Simulation summary

RPA@PBEsol gives L12 CoNi3 (Pm-3m) (remark: doubtful: it includes the strain energy of another functional's geometry) a ΔHf of 0.0 eV atom⁻¹.
r²SCAN gives V3ZnN2 (P63/mmc) a density of states within about 0.4 eV of the Fermi energy of 0.597 states/eV per atom.